Crystal  Symmetry  System  Method  Remark  Result
SrLa5Ag6  Cmmm  -  PBEsol  without LO-TO splitting  highest optical phonon frequency at Γ 120 cm-1
KCuS(0 0 1) surface  Pnma, no. 62  6.2 Å film  HSE06  -  calculated E_gap 2.9 eV
Y₅TeSe₅  C2/m, no. 12  -  SevenNet-0 (machine-learned potential)  -  mean atomic volume 27 A^3/atom
Pt₄Zn₂SiGe  Pm, no. 6  -  r2SCAN  -  D_calc 12.91 g cm⁻³; avg. NN distance rNN 2.491 angstrom; average nearest-neighbor distance around Si (CN = 6) 2.459 angstrom; average nearest-neighbor distance around Ge (CN = 6) 2.486 angstrom
Ta₄MoCr  P4/mmm, no. 123  neutral Vac_Mo defect, 24-atom cell  r2SCAN+rVV10  -  average DOS within approximately ±0.4 eV of the Fermi level 0.915 states/eV per atom
Li₃AsSSe₃  Cm, no. 8  -  PET-OMAD-S (machine-learned potential)  -  mean atomic volume 22 A^3/atom
YAg₈Al₄  C2/m, no. 12  Tl_Al defect, 1 in 8  PET-OMat-S (machine-learned potential)  -  substitution energy E_sub 1.4 eV
Au₄Ag₇  P6̄m2, no. 187  neutral Vac_Au defect (10-fold site), 33-atom cell, Au-rich  r2SCAN+SOC  doubtful: it includes the strain energy of another functional's geometry  defect formation energy 0.9 eV
Ta₂Mo₂S₃Se₅  Cm, no. 8  -  r2SCAN+D3(BJ)  -  E_form -1.0 eV atom⁻¹
PtTe  R3̄m, no. 166  Sn_Te defect, 1 in 14  rMS-RPBEl  -  average DOS within approximately ±0.4 eV of the Fermi level 0.438 states/eV per atom
SrAl4O7  C2/c  Hf substituting for Sr, 1 in 4  r2SCAN  doubtful: the moment doesn't fit the electron count, so bands are partly filled on this k-mesh  cell spin magnetic moment 0.960 μ_B; maximum site-projected spin moment 0.409 μ_B
awaruite (Ni₃Fe)  -  Ge_Ni defect, 1 in 24  r2SCAN+rVV10  doubtful: it includes the strain energy of another functional's geometry  substitution energy E_sub 0.2 eV
Ca₂MgO₃(0 0 1) surface  Immm, no. 71  9.8 Å film  HSE06  -  CBM depth below vacuum 1.0 eV
Y₆Co₂Zn  Immm, no. 71  Fe_Co defect (9-fold site), 1 in 8  r2SCAN+rVV10  -  average DOS within approximately ±0.4 eV of the Fermi level 0.959 states/eV per atom; spin polarization around the Fermi energy -17.38 %; cell spin magnetic moment 2.054 μ_B; maximum site-projected spin moment 2.371 μ_B
Ca3MnGa3Ge2  -  (10-10) film, about 12 Å thick (on the ordered crystal's own axes), with Y for the outermost Ca  HSE06  -  calculated E_gap 0.0 eV
V₂Ir₃Zn  P4/mmm, no. 123  -  PET-OMat-S (machine-learned potential)  -  incompressibility 225 GPa
CaLa₂Ag₂Al₇  R3m, no. 160  -  r2SCAN  -  E_form -0.4 eV atom⁻¹
ordered In₀.₁₂₅Ga₀.₈₇₅P  R3m, no. 160  Al_Ga defect (site 3 of 7), 1 in 21  GW (G0W0 from r2SCAN)  -  calculated largest energy gap near the Fermi level 1.784 eV; calculated E_LUMO − E_HOMO 1.784 eV
Ba₃InSe₄Cl  I4/mcm, no. 140  Cd_In defect, 1 in 4  BEEF-vdW  -  calculated largest energy gap near the Fermi level 2.385 eV; calculated E_LUMO − E_HOMO 0.000 eV
In₂Ga₂P₃Sb  P3m1, no. 156  Si_P defect (site 1 of 3), 1 in 12  PBEsol  doubtful  substitution energy E_sub 1.1 eV
Ti₂TaMo₃  P3m1, no. 156  -  HSE06  doubtful: it includes the strain energy of another functional's geometry  E_form -0.1 eV atom⁻¹
CuSnBi  F-43m  neutral Bi-on-Sn antisite, 24-atom cell, from the pure elements  vdW-DF2  -  defect formation energy 0.1 eV
Cd4S2SeTe  Amm2  -  rVV10  doubtful: the gap is so narrow that the bands may be crossed or inverted  calculated E_gap 0.1 eV
SrCaSi  F-43m  (110) surface, 7.8 Å film  HSE06  -  CBM depth below vacuum 3.0 eV